DFT results

According to harmonic transition-state theory on rev-vdW-DF2, the reaction CH4* → CH3* + H* on Si-terminated Mo3Si(110) precovered with 7.4 CH3 per nm² (1.35 nm² cell) (remark: this method missed its lab check on clean surfaces' barriers; the layer has a lower arrangement that the search missed; the barrier may be too high, as the path starts above the reactants' lowest state; the layer rearranges into a higher form than its reference, and a lower one may exist) has a log₁₀ of the forward rate constant k_f (s⁻¹) at 200 °C of -3.0, a log₁₀ of the forward rate constant k_f (s⁻¹) at 300 °C of -0.8, a log₁₀ of the forward rate constant k_f (s⁻¹) at 400 °C of 0.7 and a log10 of the reactive sticking coefficient at 300 °C, neglecting site blocking by the layer of -12.5.

At the DD-PBE0 on HSE06 geometries level, Si on Zr's site next to interstitial H in monoclinic ZrO2 (P21/c) (charge 0, spin 1/2, about C1 symmetry, nucleus: Zr with 7 O at 2.04 to 2.27 Å, 3.37 Å from the atom with the most spin) (remark: this charge is never the stable one; the isotropic part lacks core polarization) shows a ⁹¹Zr anisotropic hyperfine coupling constant b (A∥ = a + 2b) of -1.13 MHz.

At the HSE06 level, an O vacancy with added 2 F near the interface of nitrided SiO2 on the polar faces of 4H-SiC (0.6 Å into the amorphous SiO2 from interface 2, the C face, (000-1), of 4H-SiC against nitrided SiO2) (remark: one site in one model; its depth differs with its charge) shows a net spin polarization N↑ − N↓ in charge state 0 of 0.00 Bohr magnetons.

According to optB86b-vdW on r2SCAN geometries, Sn impurity in tantalum carbide (Fm-3m, #225) (rich limits set by the pure elements or spontaneous vacancies, ignoring other compounds) (remark: not checked against measurements) has a Ta-rich equilibrium activation enthalpy of interstitial diffusion, with its most stable site as the zero of energy of 11.90 eV and a C-rich equilibrium activation enthalpy of interstitial diffusion, with its most stable site as the zero of energy of 12.49 eV.